Computed values

low-density amorphous InGaZnO₄ (5.24 g/cm³), In atom (bonded to 5 O; 3.05 Å from the defect) at interstitial H (charge -1; as a hydroxyl; nearest metals Zn at 2.3 Å, Zn at 2.6 Å, In at 2.9 Å, In at 3.0 Å and In at 3.3 Å)
functional: HSE06 on r2SCAN geometries
remark: such values missed their lab check, which had only other elements; a learned potential made the glass; metals trap two of the electrons, and in HSE06 such forms are almost never as stable as charge +1
quadrupole coupling C_Q of ¹¹⁵In: -239 MHz